DFT results

Crystal & Case & Theory & Remark & Lower principal strain of the electrode to fit the film (positive if tensile) [%] & Higher principal strain of the electrode to fit the film (positive if tensile) [%] \\
\hline
shorted metal-insulator-metal capacitor with HfN(110) electrodes and a wurtzite AlN(0001) dielectric & MFM stack with abrupt interfaces, single-domain FE of 8 cation layers, rock-salt-phase HfN strained to the FE lattice & r2SCAN+rVV10 & not checked against measurements & -2.8 & -0.8 \\
a shorted capacitor of monoclinic (P21/c) HfO2 (001) between RuAl(110) electrodes & 8 cation planes thick, clamped to the polar phase's lattice, twofold axis a along the polar phase's long axis, CsCl-type RuAl strained to fit the film, abrupt single-domain model & r2SCAN+rVV10 & not checked against measurements & 1.1 & 3.0 \\